Relaxed structures from a DFT study of N on O's site near the interface of amorphous Al2O3 on amorphous InGaZn4O7

They can include metastable forms and reference structures, such as a clean host or a free molecule. Learned potentials proposed many of the starting structures, and made any amorphous part.

A periodic cell (Al104Ga22In22NO309Zn88, charge -1), relaxed in HSE06:
546
Lattice="11 11 0 -11 11 0 0 0 25.5228" pbc="T T T"
Zn 3.574 4.392 0.038
Al -7.378 12.345 0.029
Al 3.622 12.347 0.025
Zn 3.571 15.396 0.034
Zn 0.558 1.343 0.178
O -2.436 7.764 0.156
Zn 0.559 12.34 0.195
O -5.479 14.882 0.163
O 5.519 14.886 0.157
O -2.436 18.756 0.163
Al -0.311 4.59 0.321
Al -0.306 15.586 0.33
Zn 2.239 6.983 0.358
Zn -0.482 7.909 0.419
Zn -5.913 8.638 0.354
Zn 5.093 8.623 0.36
Zn 2.233 17.983 0.368
Zn -0.482 18.907 0.426
Ga -4.353 11.5 0.488
Ga 6.644 11.492 0.497
O -3.995 9.731 0.553
O 7.007 9.724 0.56
In -3.428 5.827 0.651
In -3.423 16.816 0.664
O -7.8 8.847 0.766
O 3.205 8.843 0.755
O 2.994 5.618 1.413
O -5 7.208 1.401
O 6.011 7.192 1.415
Zn -2.381 13.287 1.42
Zn 8.618 13.283 1.414
O 2.995 16.615 1.417
O -7.034 12.846 1.687
O 3.96 12.856 1.684
O -0.566 1.548 1.813
O -0.566 12.55 1.827
O -3.233 3.966 2.042
O -0.132 4.481 2.1
O 0.867 7.607 2.081
In 7.749 8.445 2.099
In -3.257 8.454 2.092
O -4.125 12.354 2.092
O 6.868 12.351 2.102
O -3.227 14.98 2.057
O -0.126 15.477 2.111
O 0.872 18.6 2.089
In -5.281 14.188 2.272
In 5.719 14.19 2.255
Zn 4.462 6.511 2.381
Zn 4.461 17.526 2.372
O -2.384 6.571 2.515
O -2.339 17.582 2.542
Zn 1.359 5.705 2.557
Zn -8.631 8.902 2.61
Zn 2.372 8.916 2.599
Zn 1.366 16.699 2.573
Zn -0.256 10.888 2.811
Zn 10.724 10.891 2.789
O -1.468 9.359 2.932
O -1.461 20.354 2.924
O -9.318 10.683 3.027
O 1.691 10.694 2.98
Ga -7.943 11.96 3.047
Ga 3.057 11.959 3.047
Zn 0.326 2.794 3.14
Zn 0.334 13.789 3.153
O 4.84 4.854 3.308
O 4.865 15.872 3.292
Zn -0.505 7.708 3.532
Zn -0.514 18.69 3.537
In -2.085 4.822 3.619
O -7.21 7.912 3.619
O 3.794 7.918 3.602
O -4.05 9.582 3.615
O 6.956 9.576 3.616
In -2.06 15.822 3.638
O 2.174 2.454 3.764
O 4.399 11.017 3.85
O 2.179 13.449 3.788
O -6.602 11.017 3.851
Zn -4.689 11.644 3.855
Zn 6.298 11.644 3.861
O -5.39 13.525 4.346
O 5.55 13.55 4.35
O 1.937 5.484 4.435
Zn -5.71 8.935 4.438
Zn 5.301 8.916 4.441
O 1.962 16.46 4.443
Ga -2.371 10.004 4.576
Ga 8.633 10.001 4.571
In 3.44 14.853 4.628
O -0.819 3.389 4.655
In 3.379 3.87 4.668
O -0.79 14.39 4.684
Zn -5.258 5.704 4.825
O 10.266 11.146 4.77
O -0.737 11.158 4.777
Zn -5.253 16.682 4.83
O 0.894 8.384 4.859
O 0.909 19.363 4.865
O -1.066 6.301 4.973
O -1.03 17.288 5.015
Zn 2.587 7.344 5.054
Zn 2.602 18.314 5.081
Zn -10.004 10.302 5.204
O -3.434 5.012 5.271
Zn 0.943 10.307 5.332
O 7.673 11.415 5.347
O -3.416 16.019 5.279
O -3.328 11.407 5.361
O -4.68 7.359 5.543
O 6.317 7.343 5.551
In 0.35 4.826 5.707
O -2.1 8.613 5.748
Zn -6.746 11.448 5.742
Zn 4.25 11.423 5.746
In 0.388 15.827 5.736
O -2.089 19.601 5.733
Ga -2.906 6.854 5.887
Zn -1.584 12.543 5.932
Zn 9.402 12.526 5.934
Ga -2.905 17.855 5.907
O -6.348 15.594 6.074
O 4.63 15.635 6.081
O -5.897 9.732 6.198
O 5.138 9.731 6.19
O -8.602 11.194 6.199
O 2.404 11.224 6.232
In -4.552 14.199 6.179
In 6.436 14.211 6.186
O 1.766 3.541 6.587
In -0.3 7.921 6.586
In -0.288 18.919 6.595
O 1.807 14.597 6.683
O 3.221 7.793 6.811
Zn -4.36 10.793 6.924
Zn 6.646 10.806 6.922
O 3.229 18.735 6.854
Zn 1.49 1.627 7.024
O -5.63 12.444 7.024
O 5.369 12.45 7.012
Zn 1.535 12.677 7.052
O -2.813 13.444 7.148
O 8.179 13.457 7.143
Zn -5.692 8.127 7.234
Zn 5.287 8.121 7.235
O 0.508 6.155 7.371
O 0.659 9.532 7.404
O 0.55 17.155 7.427
Zn -8.265 9.586 7.475
Zn 2.709 9.588 7.517
O 0.705 20.457 7.483
O -0.329 1.436 7.586
O -0.294 12.496 7.592
O -2.294 6.903 7.704
O -2.274 17.926 7.726
Zn 4.69 5.076 7.987
Zn 4.669 16.114 7.97
Zn 2.32 6.774 8.165
O -4.724 15.038 8.184
O 6.235 15.038 8.188
Zn 2.311 17.796 8.247
Ga 1.953 3.826 8.461
O -5.418 6.755 8.538
O 5.591 6.751 8.541
O -4.217 9.64 8.465
O 6.772 9.668 8.47
Ga 1.966 14.848 8.539
Zn -1.29 2.85 8.554
Zn -6.77 12.19 8.586
Zn 4.252 12.191 8.585
Zn -1.306 13.869 8.551
Zn 0.017 10.86 8.65
Zn 0.001 21.81 8.656
Zn -3.713 5.629 8.839
O -8.477 13.099 8.831
Zn -4.008 13.36 8.808
Zn 7.004 13.377 8.813
Zn -3.698 16.634 8.846
O 3.05 5.153 8.893
Zn -0.778 5.711 8.929
O -7.174 10.303 8.93
O 3.837 10.316 8.933
O 2.572 13.139 8.901
Zn -0.755 16.725 8.97
In -2.644 8.499 9.148
O 3.109 16.135 9.125
In 8.3 8.508 9.177
O 0.363 3.994 9.35
O -2.239 4.466 9.341
O 0.395 15.016 9.437
O -2.213 15.475 9.353
O 2.225 7.875 9.699
O -1.502 10.142 9.702
O 9.486 10.119 9.737
O -5.311 12.393 9.936
O 5.691 12.414 9.941
O 2.344 18.749 9.867
Zn -5.286 10.24 10.095
Zn 5.695 10.205 10.106
O -2.438 13.047 10.087
O 8.565 13.04 10.087
O -0.602 7.167 10.198
O -9.84 10.955 10.245
O 1.172 10.99 10.241
O -0.558 18.122 10.288
O -3.478 7.095 10.415
Zn 5.445 7.151 10.431
Zn -5.479 7.284 10.401
O -3.491 18.075 10.437
In -8.154 9.619 10.708
In 2.846 9.616 10.7
Ga -2.441 11.378 10.837
Ga 8.555 11.38 10.86
In -8.874 12.691 10.937
Ga 1.072 7.284 10.968
In 2.153 12.698 10.981
Ga -2.577 3.684 11.112
Ga -2.582 14.68 11.119
Ga 1.081 18.272 11.079
O 4.735 8.788 11.229
O -6.238 8.853 11.245
Zn 3.469 16.113 11.245
Zn 0.415 4.424 11.327
Zn -0.211 9.98 11.38
O -3.829 10.404 11.398
O 7.155 10.397 11.399
Ga -5.61 13.475 11.393
Ga 5.407 13.48 11.398
O -7.318 14.128 11.358
O -4.393 14.886 11.39
O 6.602 14.904 11.362
Zn 0.401 15.403 11.401
Zn -0.217 20.994 11.425
O 3.703 14.188 11.504
Zn -2.017 6.956 11.718
Zn -2.033 17.958 11.745
O -1.402 4.952 11.826
O 3.482 11.315 11.828
O -7.567 11.314 11.859
O -1.407 15.93 11.861
O 1.606 5.84 12.012
O -6.058 6.154 11.954
O 1.191 8.811 12.005
O 0.695 2.671 12.082
O 4.959 6.119 12.062
O 1.703 16.776 12.062
O 1.193 19.82 12.057
Zn 3.437 4.886 12.169
O -1.201 11.419 12.175
O 9.78 11.434 12.214
O 0.732 13.656 12.161
O -1.586 8.644 12.648
O -1.594 19.654 12.665
Zn -4.528 5.31 12.783
Zn -4.498 16.284 12.841
O -2.545 2.633 12.873
O -2.526 13.623 12.903
Zn -6.259 7.868 12.989
Zn 4.737 7.853 13.011
Zn -3.238 9.581 13.038
Zn 7.753 9.589 13.045
Ga -0.789 2.016 13.133
O 5.627 12.647 13.143
Ga -0.802 12.964 13.12
O -5.394 12.659 13.153
Al -6.9 11.529 13.446
Al 4.119 11.549 13.426
O -3 6.242 13.62
O -2.974 17.258 13.642
Zn 0.051 8.583 13.667
Zn 0.023 19.597 13.71
Zn -1.318 5.304 13.779
Zn -1.318 16.296 13.811
O 2.982 7.583 13.884
O 3.016 18.537 13.892
Al 2.012 17.08 14.043
Zn 1.659 2.766 14.084
N 2.797 4.444 14.084
Al 1.977 6.118 14.068
O -4.639 8.333 14.112
O 6.346 8.332 14.136
Ga -3.868 13.411 14.131
Ga 7.125 13.439 14.112
Zn 4.312 14.26 14.089
Zn 1.561 13.711 14.159
Zn -6.663 14.196 14.226
O 2.734 15.442 14.244
O 0.236 17.689 14.249
O 0.201 6.693 14.271
O -6.751 9.963 14.338
O 3.18 12.674 14.288
O 6.186 15.077 14.346
O 0.29 1.295 14.384
O -0.54 3.721 14.395
O 4.238 10.009 14.351
O 0.185 12.267 14.443
O -7.793 12.583 14.427
O -0.428 14.763 14.408
O -4.741 15.062 14.397
O -3.775 10.648 14.622
O 7.223 10.639 14.631
O 1.237 9.652 14.837
O 1.255 20.642 14.852
Al -3.423 7.314 14.982
Al -8.132 8.925 14.954
Al 2.857 8.956 14.958
Al -3.414 18.335 14.998
Al -5.195 9.763 15.259
Al 5.796 9.77 15.271
Al -10.582 11.055 15.537
Al 0.367 11.014 15.57
O -3.185 12.887 15.793
O 7.8 12.899 15.769
O -1.968 7.828 15.88
O -1.948 18.879 15.852
O 4.391 5.725 16.035
O 1.839 6.053 16.002
O -1.281 10.428 15.978
O 9.753 10.473 15.952
Al -2.87 11.181 16.002
Al 8.149 11.197 15.982
O 4.348 16.692 16.021
O 1.826 17.013 16.006
Al -0.237 3.774 16.095
Al 2.973 4.492 16.09
Al 0.189 6.724 16.084
Al -0.226 14.802 16.126
Al -5.077 15.774 16.091
Al 5.899 15.78 16.062
Al 0.198 17.724 16.069
O -4.192 6.378 16.234
O 4.596 14.247 16.171
O -6.342 14.266 16.229
Al 2.967 15.444 16.157
O 1.499 3.307 16.256
O 1.504 14.269 16.277
O -4.115 17.369 16.275
O -0.88 5.421 16.603
O -7.808 8.414 16.599
O 3.188 8.452 16.6
O -5.652 11.16 16.568
O 5.337 11.169 16.57
O -0.902 16.445 16.598
O -4.638 8.897 16.707
O 6.347 8.897 16.718
O -3.599 4.165 16.985
Al -1.267 8.972 16.984
O -3.598 15.154 17.027
Al -1.234 20.012 16.961
O 0.334 8.204 17.087
O 0.921 11.546 17.069
O -10.072 11.578 17.056
Al -6.133 12.777 17.135
Al 4.847 12.787 17.122
O 0.346 19.204 17.075
O -1.147 2.885 17.244
O -1.13 13.89 17.256
Al 3.526 6.498 17.421
Al 3.512 17.496 17.412
Al 1.649 2.038 17.506
Al -2.437 5.366 17.545
Al 1.624 13.008 17.54
Al -3.019 13.542 17.542
Al 7.972 13.546 17.523
Al -2.467 16.396 17.543
O -3.255 10.994 17.744
O 7.751 11.006 17.723
Al -4.574 7.452 17.794
Al 6.433 7.469 17.821
Al 1.931 8.664 17.836
Al 1.933 19.656 17.834
O 3.073 4.745 17.91
O -7.698 12.545 17.948
O 3.075 15.734 17.943
Al -4.912 10.236 17.983
Al 6.091 10.25 17.983
O 3.292 12.539 17.951
O -4.805 13.311 18.241
O 6.178 13.341 18.213
O -5.975 6.564 18.442
O 5.031 6.58 18.462
O -3.215 6.593 18.568
O 2.43 7.209 18.63
O -3.217 17.611 18.605
O 2.424 18.202 18.632
O -1.504 9.435 18.684
O -1.496 20.444 18.669
O -8.79 10.043 18.838
O 1.109 2.952 18.916
O 2.218 10.042 18.852
O 1.105 13.946 18.939
Al -0.788 3.076 19.091
O -1.822 4.576 19.102
O -5.001 8.816 19.086
O 6.01 8.835 19.098
O -2.187 12.896 19.09
O 8.799 12.902 19.084
Al -0.792 14.087 19.103
O -1.822 15.586 19.098
Al -2.053 11.138 19.244
Al 8.949 11.145 19.237
Al -7.677 11.345 19.245
O -5.92 11.118 19.325
O 5.092 11.136 19.328
Al 3.333 11.344 19.257
Al 2.515 4.191 19.457
Al 2.516 15.189 19.494
Al -5.253 14.101 19.729
Al 5.746 14.101 19.724
O -4.545 4.695 20.058
O 1.155 5.294 20.071
Al -2.812 5.628 20.148
Al -5.805 5.935 20.08
Al 5.204 5.933 20.092
Al -0.982 8.507 20.072
O -7.052 14.123 20.098
O 3.951 14.11 20.109
O -4.541 15.691 20.067
O 1.144 16.298 20.075
Al -0.987 19.507 20.062
O 0.742 8.412 20.164
Al -2.803 16.627 20.158
O 0.738 19.416 20.157
Al 2.047 6.959 20.336
O -0.318 11.253 20.271
O 10.677 11.256 20.265
Al 2.033 17.962 20.337
Al 1.187 10.149 20.431
Al -9.819 10.151 20.422
O -1.664 7.002 20.465
O -1.641 17.994 20.474
O 3.582 5.587 20.642
Al -5.948 8.645 20.569
Al 5.057 8.642 20.575
O -3.242 10.817 20.56
O 7.765 10.817 20.555
O 3.577 16.579 20.64
O -8.553 11.423 20.789
O 2.455 11.423 20.797
O -0.453 3.026 20.932
Al -4.898 11.348 20.851
Al 6.112 11.346 20.859
O -0.466 14.036 20.944
O -7.676 8.333 20.978
O 3.33 8.333 20.979
O 5.91 13.069 21.148
O -5.141 7.157 21.192
O 5.867 7.159 21.2
O -5.109 13.066 21.152
Al 0.59 4.352 21.416
Al 0.574 15.364 21.424
O -1.476 9.192 21.646
O -1.479 20.19 21.641
Al -0.249 1.43 21.666
O -5.695 9.99 21.657
O 5.308 9.989 21.659
Al -0.25 12.434 21.666
Al -6.76 13.64 21.842
Al 4.264 13.631 21.847
O 2.206 3.752 22.044
O -2.622 5.549 22.019
O 2.192 14.765 22.04
O -2.621 16.553 22.025
O 1.848 6.636 22.136
O 1.843 17.641 22.138
Al -1.969 7.298 22.186
Al -2.588 10.494 22.225
Al 8.415 10.493 22.222
Al -1.962 18.3 22.189
O -10.053 10.084 22.361
O 0.953 10.081 22.367
Al 3.292 5.335 22.506
O -1.76 12.134 22.522
O 9.241 12.134 22.524
Al 3.287 16.334 22.505
Al -8.651 11.323 22.58
Al 2.353 11.326 22.587
Al -8.012 8.065 22.745
Al 2.991 8.065 22.744
O -7.046 12.154 22.77
O 3.965 12.151 22.773
O -6.281 15.081 22.818
O 4.719 15.08 22.816
O 1.069 1.622 22.93
O -0.204 4.811 22.948
O 1.071 12.626 22.925
O -3.363 7.933 23.003
O 7.643 7.93 23.01
O -4.156 11.324 22.996
O 6.846 11.324 22.988
O -0.21 15.818 22.96
Al -5.02 7.216 23.079
Al 5.985 7.213 23.085
O -6.782 6.821 23.161
O 4.221 6.822 23.166
Al -2.036 4.585 23.332
O -0.557 7.492 23.26
Al -2.041 15.589 23.341
O -0.554 18.497 23.269
Al -0.381 9.308 23.364
Al -5.928 10.569 23.376
Al 5.073 10.563 23.38
O -3.439 14.383 23.397
O 7.562 14.381 23.395
Al -0.379 20.31 23.367
O -7.739 9.846 23.475
O 3.268 9.843 23.474
Al -3.096 12.663 23.544
Al 7.903 12.66 23.545
Al 0.827 6.357 23.643
Al 0.828 17.358 23.65
Al 1.65 3.27 23.768
Al 1.649 14.269 23.767
O -2.031 9.949 23.887
O 8.969 9.948 23.887
Al -4.955 15.215 24.001
Al 6.047 15.217 23.997
O 2.281 5.09 24.08
O -5.245 8.867 24.075
O 5.761 8.864 24.08
O 2.28 16.091 24.081
O -4.459 5.877 24.206
O 1.942 7.869 24.206
O -4.455 16.874 24.213
O 1.946 18.869 24.213
Al -3.298 8.893 24.541
Al 7.706 8.888 24.546
O -7.988 13.738 24.767
O 3.019 13.741 24.757
Al -8.879 9.572 24.991
Al 2.122 9.572 24.985
O 0.39 3.167 25.084
O -1.921 4.75 25.108
O 0.302 9.534 25.072
O -5.951 11.41 25.07
O 5.051 11.409 25.073
O 0.398 14.165 25.092
O -1.918 15.743 25.12
O 0.301 20.534 25.076
O -2.979 12.476 25.264
O 8.012 12.47 25.266
O 0.348 6.156 25.408
O 0.347 17.154 25.415
O -8.825 11.322 25.479
O 2.175 11.326 25.457
